1. orthorhombic CdSr2MnO5 (cadmium strontium manganese oxide) (Immm, no. 71): DFT-LDA (remark: not the ground state) volume 12.8 Å³ per atom
2. AuAlOSe (P4/nmm): r²SCAN (remark: doubtful: it includes the strain energy of another functional's geometry) formation energy -0.98 eV per atom